DFT results

Within LAK on r²SCAN geometries, an O atom (bonded to 3 In; 3.12 Å from the defect) at interstitial H (charge -1; as a hydroxyl; nearest metals Ga at 2.4 Å, Ga at 2.4 Å, In at 2.6 Å, In at 2.7 Å and In at 2.9 Å) in a-InGaZnO4 model prepared by cooling at 3 K/ps (remark: such values missed their lab check; a learned potential made the glass; metals trap two of the electrons, and in HSE06 such forms are almost never as stable as charge +1) is found to have a ¹⁷O quadrupole coupling constant (C_Q) of 3.96 MHz.
Within r²SCAN+rVV10, the reaction [CHO2]* + Hf(NMe2)4 → NMe2* + [CHO2]Hf(NMe2)3 (Hf(NMe2)4 = tetrakis(dimethylamido)hafnium) at a full inhibitor layer of HCOOH (bound by HCOOH + OH* → CHO2* + H2O; 4.1 per nm²) on a-SiO2 (4.1 OH/nm²) (lateral cell area: 1.45 nm²) (remark: an unconfirmed saddle; one patch of a glass that a learned potential made; the slab has a lower form) is found to have a QTAIM charge of the reacting Si atom at the transition state of 3.33 e, a QTAIM charge of the reacting O atom at the transition state of -1.43 e, a QTAIM charge of the reacting Hf atom at the transition state of 2.53 e and a QTAIM charge of the reacting N atom at the transition state of -1.21 e.
the hcp Ru(0001)/3.5 C atoms per nm²/hcp Ru(0001) junction (stacking from bottom to top, close-packed rows parallel) was studied in LAK + Landauer transport (remark: the same calculation in r2SCAN missed its lab check on sharp joins of pure metals; an idealized interface), where its resistance-area product equals 0.414 fΩ m², its mean electron reflectivity equals 41.4 % and its G/A (Landauer) equals 1.001 ×10¹⁵ S/m².